Computed values

transition-state theory on HSE06-D3(BJ)//r²SCAN+rVV10 run on amorphous SiO2 with a methylated surface, used as a model of SiOCH, having 2.8 Si-CH3 and 1.4 OH per square nanometer, bis(cyclopentadienyl)ruthenium adsorbed on a full inhibitor layer of butylphosphonic acid (bound by BuPO3H2 + OH* → PC4H10O3* + H2O; 0.7 per nm²), at a gas pressure of 10 Pa, in a 1.45 nm² simulation cell (remark: not checked against measurements; one patch of a glass that a learned potential made; the slab may have a lower form; with estimated vibrations) finished: log10(θ) at adsorption-desorption equilibrium for the intact molecule, 250 °C, reactions ignored = -5.0